Calculated properties

Crystal & System & Theory & Remark & Bader charge of O (ground state) [e] & Bader charge of O (with the core hole, counting its charge) [e] \\
\hline
OH-terminated amorphous HfO$_{2}$ (6.7 OH nm⁻²) & surface O atom (bonded to 2 Hf, and to C of the adsorbate; 2.2 Å below the adsorbate-free surface's top heavy atom) beside intact adsorbed CH2, at a coverage of 0.84/nm² & r2SCAN on r2SCAN+rVV10 geometries & one small patch, and a learned potential made the glass; at best metastable, as a reacted form is lower; a bond of the surface opens & -1.20 & -0.72 \\